TiZn, film, in (110) orientation,, t ≈ 9 Å, outermost Zn atoms replaced with Al
functional: PBE
electron work function: 4.58 eV

pyrite-type AuSb2(001), 6.7-Å-thick slab
functional: PBE+D4
electron work function: 4.54 eV